Calculated properties

PBE gives Sc2O2S (P63/mmc) (+1.5% uniaxial strain along [1-100]) a conduction-band effective mass of 0.81 m₀. GFN1-xTB (tight binding) gives Si2GeN4 (P21/m, no. 11) a conduction-band effective mass of 0.98 m₀. GFN1-xTB (tight binding) gives PbSi5C6 (P3m1) a conduction-band effective mass of 0.75 m₀. PBE gives ordered Ge0.5Si0.5O2 (P63, no. 173) (at 9 GPa) a conduction-band effective mass of 0.53 m₀. PBE gives ramsdellite manganese dioxide (remark: doubtful) a conduction-band effective mass of 2.28 m₀. PBE gives Al2AsP (R3m) a conduction-band effective mass of 0.33 m₀. PBE+D3(BJ) predicts that a nanosheet of ordered Ge0.5Sn0.5I2 (+0.75% equibiaxial in-plane strain) has a conduction-band effective mass of 0.26 m₀. rev-vdW-DF2 predicts that W2Mo2SeTe7 (P3m1, no. 156) (ε_biax = -3% in the (0001) plane) has a conduction-band effective mass of 0.46 m₀.